PBEsol predicts that Mn substituting for In (Mn(In)) in zincblende indium arsenide (charge -1, 5 unpaired electrons) (remark: the host's gap nearly or wholly closes in this functional) has a direction-independent on-site spring constant k of manganese of 6.8 eV/Å².